First-principles data

calcium nickel silver arsenide (Ca₂Ni₃AgAs₄) (P-4m2, #115) by r2SCAN -> electrons per atom (filled shells, Ni 3d) 8.9, band centre from the Fermi level (filled shells, Ni 3d) -1.99 eV, electrons per atom (filled shells, Ag 4d) 9.8, band centre from the Fermi level (filled shells, Ag 4d) -5.45 eV, electrons per atom (filled shells, As 4s) 1.7, band centre from the Fermi level (filled shells, As 4s) -11.53 eV
ZnEuAsF (P4/nmm, #129) by r2SCAN -> electrons per atom (filled shells, Eu 5d) 1.0, band centre from the valence band top (filled shells, Eu 5d) -5.37 eV, electrons per atom (filled shells, Eu 4f) 6.9, band centre from the valence band top (filled shells, Eu 4f) -0.11 eV, electrons per atom (filled shells, Zn 3d) 10, band centre from the valence band top (filled shells, Zn 3d) -8.39 eV
magnesium zinc oxide (MgZnO₂) (R-3m, #166) by r2SCAN -> electrons per atom (filled shells, Zn 3d) 9.9, band centre from the valence band top (filled shells, Zn 3d) -4.38 eV, electrons per atom (filled shells, O 2p) 5.5, band centre from the valence band top (filled shells, O 2p) -2.45 eV
intermetallic Sr₂Ag₃Zn₄In (P-4m2, #115) by r2SCAN -> electrons per atom (filled shells, In 5p) 3.3, band centre from the Fermi level (filled shells, In 5p) -2.36 eV